| crystal | space group | system | method | result |
|---|---|---|---|---|
| Y-Rh-Ir compound YRhIr | Cmcm | spin-paired calculation | r²SCAN | cell volume per atom 17.7 Å³ per atom |
| Cs2NbF6 | C2/m | - | PBE | magnetic moment 0.11 μB per atom |